Within DFT (PBEsol), vanadium replacing chromium in scheelite-type CrO4Sr (1 in 4) is found to have a total spin magnetic moment of the cell of 1 Bohr magnetons and a largest local spin magnetic moment μ_spin of 0.176 Bohr magnetons. Co substituting for In in chalcopyrite AgInSe2 (I-42d) (1 in 8) was studied in DFT (r2SCAN), where its total spin magnetic moment of the cell equals 2 Bohr magnetons and its largest local spin magnetic moment μ_spin equals 2.236 Bohr magnetons. Within DFT (r2SCAN), N substituting for O (site 3 of 3) in K2LiBO3 (P1) (1 in 18) is found to have a total spin magnetic moment of the cell of 1 Bohr magnetons and a largest local spin magnetic moment μ_spin of 0.473 Bohr magnetons. Within SOGGA, Cs substituting for Ba in Ba3W2O9 (R-3c) (1 in 6) is found to have a total spin magnetic moment of the cell of 0.998 Bohr magnetons and a largest local spin magnetic moment μ_spin of 0.528 Bohr magnetons. Within DFT (r2SCAN), carbon replacing nitrogen (next to 2 Ge) in monoclinic GeN4Y2Zn (Pm) (1 in 16) is found to have a total spin magnetic moment of the cell of 1 Bohr magnetons and a largest local spin magnetic moment μ_spin of 0.539 Bohr magnetons. Within DFT (r2SCAN), a neutral phosphorus vacancy (site 3 of 3) in rhombohedral indium gallium phosphide InGa6P7 (R3) (28-atom cell) is found to have a total spin magnetic moment of the cell of 1 Bohr magnetons and a largest local spin magnetic moment μ_spin of 0.081 Bohr magnetons. Within SCAN+rVV10, Mg substituting for Bi in SrBi2O6 (P-31m) (1 in 6) is found to have a total spin magnetic moment of the cell of 3 Bohr magnetons and a largest local spin magnetic moment μ_spin of 0.422 Bohr magnetons. Phosphorus replacing oxygen (5-fold site) in monoclinic barium strontium tungsten oxide Ba2SrWO6 (C2/m) (1 in 24) was studied in DFT (r2SCAN), where its total spin magnetic moment of the cell equals 1 Bohr magnetons and its largest local spin magnetic moment μ_spin equals 0.493 Bohr magnetons. Sulfur replacing nitrogen (next to 1 Al, 1 Ge and 2 Mg) in monoclinic Al2GeMgN4 (Pm) (1 in 16) was studied in TASK, where its total spin magnetic moment of the cell equals 0.997 Bohr magnetons and its largest local spin magnetic moment μ_spin equals 0.251 Bohr magnetons. Chlorine replacing selenium (site 4 of 4) in monoclinic ordered Mg0.5Zn0.5S0.5Se0.5 (Pm) (1 in 8) was studied in DFT (PBEsol) (remark: doubtful: the moment doesn't fit the electron count, so bands are partly filled on this k-mesh), where its total spin magnetic moment of the cell equals 0.704 Bohr magnetons and its largest local spin magnetic moment μ_spin equals 0.115 Bohr magnetons. Within DFT (LDA), a neutral magnesium vacancy in tetragonal ordered Mg0.4Cd0.2Zn0.4Se (I-4m2) (30-atom cell) is found to have a total spin magnetic moment of the cell of 0.003 Bohr magnetons and a largest local spin magnetic moment μ_spin of 0.082 Bohr magnetons. Within r2SCAN+D3(BJ), hafnium replacing bismuth (site 2 of 2) in tetragonal ordered BiOCl0.5Br0.5 (P4mm) (1 in 8) (remark: doubtful) is found to have a total spin magnetic moment of the cell of 0.334 Bohr magnetons and a largest local spin magnetic moment μ_spin of 0.042 Bohr magnetons.